Computed values

Calculations on Zr5Te4 in I4/m with r2SCAN yield a crystal density of 7.01 g/cm3, a formation energy with respect to competing phases of -21 meV atom⁻¹, a cohesive energy of 5.13 eV per atom and a total density of states (TDOS) at E_F of 0.62 per eV per atom.
With r²SCAN+rVV10, we obtain for BaMgTe2 in Pnma a crystal density of 4.77 g/cm3, a formation energy with respect to competing phases of 28 meV atom⁻¹ and a cohesive energy of 3.81 eV per atom.